{"compound": "ordered AlSb0.5As0.5", "space_group": "P-4m2, #115", "system": "Hg dopant on an Al site, with 5% mercury", "method": "PBE+D3(BJ)", "remark": "doubtful: the moment doesn't fit the electron count, so bands are partly filled on this k-mesh", "computed widest gap near the Fermi level [eV]": 0.499, "computed gap between filled and empty levels [eV]": 0.000}
{"compound": "AlN", "space_group": "Fm-3m", "method": "GGA-PBEsol", "lattice constant a [Å]": 4.048, "density [g/cm³]": 4.103, "mean distance to the nearest neighbour [Å]": 2.024, "mean distance from Al to its 6 nearest neighbours [Å]": 2.024, "lab value": "a = 4.045 Å (rock-salt (B1), X-ray powder diffraction); AlN (P63mc): density 3.3 g/cm³ (ceramic, 99% purity)"}